Formula	System	Functional	Remark	Shortest N–Ta bond length [Å]	Maximum bond distance r_max(N–Ta) [Å]	Length of the N-Si bond to the adsorbed species [Å]
bare cubic TaN(100), distorted	surface N atom (bonded to 4 Ta, and to Si of the adsorbate; 0.4 Å above the adsorbate-free surface's top heavy atom) beside reacted SiMe3(NMe2) (split into C3H9Si (on N) and C2H6N (on Ta)), coverage 0.65 per nm²	r2SCAN+rVV10	the thin slab distorts; the surface is metastable, as it has a lower form; other products may be lower	2.21	2.38	1.77